| Compound | Space group | Functional | d-projected weight at the valence-band maximum (VBM) within PBEsol+U+V [%] | Average Hubbard interaction ⟨U⟩ by the linear-response (LR) method [eV] | Average intersite interaction V with the ligands from linear-response theory [eV] |
|---|---|---|---|---|---|
| monoclinic Li3FeIn2O6 | C2/m | PBEsol+U+V | 11 | 5.61 | 0.72 |
| tetragonal cobalt metaborate (CoB2O4) | I-4 | PBEsol+U+V | 11 | 7.19 | 0.81 |
| rhombohedral Al3CrO6 | R3 | PBEsol+U+V | 10 | 6.33 | 0.93 |
| trigonal Ca2FeF6 | P-3m1 | PBEsol+U+V | 89 | 6.32 | 0.97 |